compound; case; functional; remark; ΔG_PC relative to isolated reactants (T = 25 °C) [kJ mol⁻¹]
Ga–P oxidation by H₂O₂(aq) in GaP modeled as the Ga(OH)₂(H₂O)-PH₂ cluster; multistep oxidation in 1 M etchant with 4 extra explicit solvent waters; r²SCAN-D4/SMD//B3LYP-D4; "this method missed its lab check; includes the metal's uptake of water; the metal may hold too few waters"; -361.1
the aqueous cleavage of the Si-N bond of Si(NH2)(OH)2-NH2 (a cluster model of silicon nitride) by HO2⁻ (keeping its O-O bond); 3 further explicit waters, etchant at 1 mol/L, associative path; r²SCAN-D4/SMD//B3LYP-D4; this method missed its lab check; -43.4